Simulation summary

amorphous InGaZnO4 generated with a cooling rate of 270 K/ps, In atom (bonded to 5 O; 3.92 Å from the defect) at an O vacancy (charge 0; the missing O was bonded to 2 In and 1 Zn; nearest metals Zn at 1.7 Å, In at 1.9 Å, In at 2.4 Å, Zn at 2.9 Å and Zn at 3.1 Å); HSE06 on r2SCAN geometries (remark: such values missed their lab check, which had only other elements; a learned potential made the glass); ¹¹⁵In quadrupole coupling C_Q (eQV_zz/h) -213 MHz
4H-SiC in P63mc, P on Si's site next to a vacancy of Si, 4H polytype, charge 0, spin 3/2, on the hexagonal site of Si and the quasi-cubic site of Si, about Cs symmetry, nucleus: C with 3 Si at 1.84 Å, 3.38 Å from the atom with the most spin, mean of 2 alike; r2SCAN on HSE06 geometries (remark: in a test radical the isotropic part was over 25% off the all-electron value); isotropic HFCC for ¹³C 57.5 MHz; b(¹³C) (where A∥ = a + 2b) 19.3 MHz
Cu2O(100) with 5.6 bridging OH per nm² (a model of copper's native oxide), reaction O-H* + Mo(NtBu)2(NMe2)2 → O-Mo(NtBu)(NHtBu)(NMe2)2* (Mo(NtBu)2(NMe2)2 = bis(tert-butylimido)bis(dimethylamido)molybdenum), 1.43 nm² cell; r2SCAN+rVV10 (remark: this method missed its lab check on barriers; a higher saddle may lie on the way; an unconfirmed saddle); activation barrier relative to the adsorbed state 0.73 eV; ΔE‡ relative to the separated reactants -0.62 eV
two-atom system of uncharged Ru and Xe in free space, lowest state found, referenced to the free atoms; scalar-relativistic MP2 (remark: not checked against measurements; less sure, as one determinant describes the pair poorly); E_int at R = 0.7 Å 1097.3 eV
gaseous CH2F, name: fluoromethyl radical; r2SCAN-D4//ωB97X-D3(BJ); ionization energy (adiabatic) 9.26 eV
Ti7Br16 in Pnnm, no. 58; rev-vdW-DF2 (remark: not checked against measurements; has imaginary modes; open d shells are described poorly without a U); enthalpy of formation (from solid Ti and Br₂ gas) -1.42 eV/atom
clean α-Al2O3(0001), surface O atom (bonded to 3 Al, and to Al of the adsorbate; level with the adsorbate-free surface's top heavy atom; one of 3 alike) beside reacted AlEt3 (split into C2H5Al (on O) and 2 × C2H5 (on Al)), surface coverage 0.73 nm⁻²; r2SCAN ΔSCF on r2SCAN+rVV10 geometries (remark: its lab check passed, but had no case like this; other products may be lower); binding energy E_b of the oxygen 1s level with respect to the vacuum level of the surface without adsorbates (calibrated to one measured line) 536.05 eV; O 1s binding energy shift relative to the substrate peak 0.71 eV; O 1s initial-state shift vs. the substrate line 0.65 eV; final-state contribution to the O 1s core-level shift relative to the substrate peak 0.06 eV
V_O near the interface of an amorphous Al2O3 layer on bixbyite In2O3(001), 1.1 Å into the amorphous Al2O3 from interface 2, total charge +1, reaction: H in the O vacancy → the vacancy + H on a nearby anion; HISS + transition-state theory with a kT/h prefactor (remark: one path at one site in one model; an end point may not be fully relaxed; more than one step, with one saddle converged; the products have a lower arrangement; not checked against measurements); decadic logarithm of the ZPVE-corrected rate constant of the reverse reaction in s⁻¹ at 125 °C 1.1; decadic logarithm of the ZPVE-corrected rate constant of the reverse reaction in s⁻¹ at 400 °C 6.1
SiMe3Cl adsorbed on amorphous HfO2 with 6.7 OH per nm², coverage 0.84 per nm², intact; HSE06-D3//r2SCAN+rVV10 (remark: not checked against measurements; one small patch, and a learned potential made the glass); binding energy to the surface (negative if bound) -1.03 eV
reaction dmap* → CH3CHCH2N(CH3)CH3* + O* on Ni/Si-terminated NiSi(111), dmap: 1-dimethylamino-2-propoxide; rev-vdW-DF2 (remark: not checked against measurements); reaction energy at infinite separation of the adsorbed species -1.20 eV
Be-substituted rocksalt MgO (2 Be_Mg per 16-f.u. cell), single SQS, (111) film under -2% biaxial strain, space group P1; GGA-PBEsol (remark: not checked against measurements); ΔE_strain relative to the unstrained structure 16.1 meV per formula unit; in-plane stress (σ_xx + σ_yy)/2 (tensile positive) -7.3 GPa
clean C54 TiSi2(001) surface, C atom (in C2H6N; bonded to 3 H and N; one of 6 alike) of reacted Sn(NMe2)4 (split into C2H6NSn (on Si and Ti), 2 × C2H6N (on Ti) and C2H6N (on Si)), surface coverage 0.64 nm⁻²; RPBE ΔSCF on r2SCAN+rVV10 geometries (remark: not checked against measurements; the thin slab distorts; the surface is metastable, as it has a lower form; other products may be lower); vacuum-referenced C 1s binding-energy shift (using the adsorbate-free surface work function) relative to C bonded to 3 H and N in gaseous Sn(NMe2)4 -1.76 eV